## monoclinic SrBi2O4 (C2/m, no. 12), K atom occupying a Sr lattice site, 1 in 4
r2SCAN+D3(BJ) results
net spin magnetisation per cell: 1 Bohr magnetons
largest single-site spin moment (m_max): 0.304 Bohr magnetons

## tetragonal SrCd2Ge2 (I4/mmm, no. 139)
rev-vdW-DF2 results
N(E) within ~0.2 eV of EF: 0.403 states/eV per atom

## rhombohedral Sn2Te2Se (R-3m, no. 166)
r2SCAN results
N(E) within ~0.2 eV of EF: 0.421 states/eV per atom

## orthorhombic FrNa2P (Pmmn, no. 59), (100) face, 5.0 Å film
r2SCAN results
surface energy: 0.30 J m-2

## NbMo5 (C2/m)
PET-OMAD-S (machine-learned potential) results
Voigt–Reuss–Hill shear modulus: 84.46 GPa
modulus of elasticity (Hill average): 227.0 GPa
Poisson's ratio νH in the Hill approximation: 0.344
isotropic aggregate VP: 5.919 km s⁻¹
shear sound speed (polycrystalline): 2.888 km s⁻¹
Debye temperature derived from elastic moduli: 386.1 K

## CoTeI (C2/m), sheet, 1 layer
rVV10 results
E_form: -0.17 eV per atom

## tetragonal Sr5Si2As (I4/mcm, no. 140), neutral Sr vacancy (8-fold site), 32-atom cell, from the pure elements
MS-PBEl results
remark: doubtful: it includes the strain energy of another functional's geometry
formation enthalpy: 1.11 eV

## orthorhombic CaNiGa2 (Cmcm, no. 63), (001) face, 10.3 Å film
r2SCAN results
surface energy: 1.24 J m-2

## cubic LaScAl2 (Fm-3m, no. 225), neutral Al vacancy, 64-atom cell, from the pure elements
HSE06 results
remark: doubtful: it includes the strain energy of another functional's geometry
formation enthalpy: 1.11 eV

## trigonal MgCuAs (P3m1, no. 156), (11-20) face, 8.2 Å film
HSE06 results
ionization potential (IP): 4.32 eV

## trigonal cobalt antimonate (P-31m, no. 162), (11-20) face, 10.4 Å film
PBEsol results
remark: not the ground state
magnetic moment per atom: 0.34 μB per atom

## Hf3ZrSeTe7, freestanding sheet
HSE06 results
theoretical largest energy gap near the Fermi level: 0.266 eV
theoretical E_gap (HOMO-LUMO): 0.266 eV